[HSEsol] thallium pyrovanadate [P-3m1], +2% uniaxial deformation along [1-100]: calculated band gap = 3.42 eV